{"formula": "cubic ZnS", "case": "tin dopant on a zinc site (SnZn), net spin 0 μB at charge +2 and 1 μB at charge +1", "xc": "DD-r2SCAN", "E(2+/+) - E_VBM [eV]": 1.86, "E_CBM - E(2+/+) [eV]": 2.07}